r2SCAN predicts that Sc7Ti4N12 (space group P1, No. 1) has a formation energy per atom of -1.99 eV atom⁻¹. r2SCAN predicts that HfZrRu2Te2 (space group P-4m2, No. 115) has a formation energy per atom of -0.77 eV atom⁻¹. r2SCAN+rVV10 gives LiSr2Ge3 (space group Fddd, No. 70) a formation energy per atom of -0.66 eV atom⁻¹. r2SCAN predicts that Ir2FeSn (space group P4/mmm) has a formation energy per atom of -0.03 eV atom⁻¹. r2SCAN gives Ti2CN (space group P4/mmm, No. 123) a formation energy per atom of -1.50 eV atom⁻¹. r2SCAN gives HfB2O5 (space group Pmn21, No. 31) a formation energy per atom of -2.94 eV atom⁻¹. r2SCAN predicts that ZrNbCN (space group P4/nmm) has a formation energy per atom of -1.28 eV atom⁻¹. HSE06 gives BiAs3O6 (space group P4332, No. 212) a formation energy per atom of -1.20 eV atom⁻¹.